Calculated properties

formula  space group  method  result
Br$_8$Ge$_2$MnSn  P$\bar{1}$, #2  r2SCAN+U+rVV10  density-of-states mass of conduction electrons 1.4 mₑ; CB effective density of states at 300 K 4e+19 per cm³; spacing of the two lowest conduction bands in the spin channel of the CBM 0.10 eV; hole effective mass m$_h$* 0.99 mₑ; density of states effective mass of holes 1.3 mₑ; valence band effective density of states N$_v$ at 300 K 3.6e+19 per cm³
Sr(N3)2  Fddd  DFT (r2SCAN)  density-of-states mass of conduction electrons 0.98 mₑ; CB effective density of states at 300 K 2.4e+19 per cm³; energy separation between the two lowest conduction bands 0.55 eV; hole effective mass m$_h$* 5.5 mₑ; density of states effective mass of holes 16 mₑ; valence band effective density of states N$_v$ at 300 K 1.6e+21 per cm³
NaScF$_4$  P3$_1$, no. 144  DFT (r2SCAN)  density-of-states mass of conduction electrons 12 mₑ; CB effective density of states at 300 K 9.9e+20 per cm³; energy separation between the two lowest conduction bands 0.00 eV; hole effective mass m$_h$* 32 mₑ; density of states effective mass of holes 22 mₑ; valence band effective density of states N$_v$ at 300 K 2.6e+21 per cm³
KNa2AsS4  I-42m  r2SCAN+rVV10  density-of-states mass of conduction electrons 0.74 mₑ; CB effective density of states at 300 K 1.6e+19 per cm³; energy separation between the two lowest conduction bands 2.31 eV; hole effective mass m$_h$* 2.1 mₑ; density of states effective mass of holes 3.7 mₑ; valence band effective density of states N$_v$ at 300 K 1.8e+20 per cm³
GeO$_7$Y$_3$  C222$_1$, #20  DFT (r2SCAN)  density-of-states mass of conduction electrons 4.2 mₑ; CB effective density of states at 300 K 2.2e+20 per cm³; spacing of the two lowest conduction bands in the spin channel of the CBM 0.05 eV; energy distance to the bottom of the conduction band of opposite spin 4.34 eV; hole effective mass m$_h$* 2.4 mₑ; density of states effective mass of holes 2.2 mₑ
Br$_2$Cl$_2$CrCs$_2$  Cmce, #64  r2SCAN+U+rVV10  density-of-states mass of conduction electrons 5.1 mₑ; CB effective density of states at 300 K 2.9e+20 per cm³; spacing of the two lowest conduction bands in the spin channel of the CBM 0.00 eV; energy distance to the bottom of the conduction band of opposite spin 2.02 eV; hole effective mass m$_h$* 2.1 mₑ; density of states effective mass of holes 5.8 mₑ
Ba$_3$O$_9$Re$_2$Sr  P6$_3$/m, #176  DFT (r2SCAN)  density-of-states mass of conduction electrons 6.7 mₑ; CB effective density of states at 300 K 4.4e+20 per cm³; spacing of the two lowest conduction bands in the spin channel of the CBM 0.00 eV; hole effective mass m$_h$* 2.9 mₑ; density of states effective mass of holes 3.7 mₑ; valence band effective density of states N$_v$ at 300 K 1.8e+20 per cm³
Cu$_2$GaInTe$_4$  I$\bar{4}$2m, #121  r2SCAN+rVV10  density-of-states mass of conduction electrons 0.27 mₑ; CB effective density of states at 300 K 3.6e+18 per cm³; energy separation between the two lowest conduction bands 1.30 eV; hole effective mass m$_h$* 0.46 mₑ; density of states effective mass of holes 1.1 mₑ; valence band effective density of states N$_v$ at 300 K 3e+19 per cm³